Calculated properties

compound & space group & system & theory & result \\
\hline
γ-CuTi & P4/nmm & - & optB88-vdW & density of states within about 0.2 eV of the Fermi energy 0.599 states/eV per atom; Fermi-surface average of v$_{F}$ 3.997 10⁵ m/s \\
HfTiO4 & P-4m2 & - & r2SCANh & computed smallest valence-to-conduction band gap at the same k-point 3.696 eV \\
Sr$_{3}$Ba$_{3}$Cs$_{2}$ & R3m & uniaxial strain ∥ [0001]: -2% & PBE & cell volume per atom 65.9 Å3/atom \\
SnSi3O8 & P2/m & - & MACE-MPA-0+D3(BJ) (machine-learned potential) & G$_{H}$ 165.4 GPa; Hill Young's modulus E$_{H}$ 410.3 GPa; ν$_{H}$ 0.240; longitudinal sound velocity v$_{l}$ (polycrystalline) 9.738 km/s; polycrystalline transverse sound velocity 5.692 km/s; elastic-constant Debye temperature T$_{D}$ 904.5 K \\